## Cd$_{2}$PbSeTe$_{2}$ (No. 156), P = 0.5 GPa
r2SCAN+SOC results
atomic volume: 36.0 Å^3/atom

## Au$_{2}$PdNi$_{3}$Ta$_{2}$ (No. 72), Ibam ordering, 25% unlike pairs
SevenNet-l3i5 (machine-learned potential) results
remark: doubtful: it relaxed to a cell whose proportions differ from the given one's by over 8%
atomic volume: 14.6 Å^3/atom

## LaLuO3 (R-3c)
PBEsol results
hole effective mass (harmonic mean over directions): 0.918 m_e

## MnSc$_{2}$TeO$_{8}$ (No. 65), collinear AFM, moments changing sign from one (001) plane to the next
r²SCAN results
net magnetization: 0.00 Bohr magnetons per atom

## Mo3CrAl2C2 (P3m1), +4.5% shear strain between [1-100] and [11-20]
TPSS results
theoretical E$_{gap}$: 0.00 eV

## ordered Mg$_{0.25}$Cd$_{0.75}$S$_{0.25}$Se$_{0.75}$ (No. 156), -1.5% equibiaxial strain in (0001)
vdW-DF3-opt1 results
hole effective mass (harmonic mean over directions): 0.264 m_e

## LaTiSc$_{2}$O$_{6}$ (No. 146)
LDA results
electronic DOS in a window of about ±0.2 eV centered on the Fermi energy: 0.543 states/eV per atom
spin polarization ratio near the Fermi energy: 98.65 %
maximum spin magnetic moment on a single atom: 0.850 μB

## W$_{3}$V$_{2}$Nb$_{3}$ (No. 71)
optB86b-vdW results
electronic DOS in a window of about ±0.2 eV centered on the Fermi energy: 0.876 states/eV per atom

## Zn$_{6}$AgBa (No. 123)
PBEsol results
atomic volume: 19.9 Å^3/atom

## ordered LuTe$_{0.5}$S$_{0.5}$ (No. 160)
optB88-vdW results
lowest zone-center optical phonon frequency (negative if imaginary): 70.17 cm-1

## LaRbSe$_{2}$ (No. 166)
sX-LDA results
theoretical E$_{gap}$: 2.51 eV

## CaNiN (P4/mmm), -1.6% uniaxial strain along [001]
PBEsol results
electronic DOS in a window of about ±0.2 eV centered on the Fermi energy: 0.458 states/eV per atom
mean Fermi speed: 4.879 10⁵ m/s
E$_{strain}$: 6.192 meV/atom
stress along the uniaxial loading direction (positive for tension): -8.858 GPa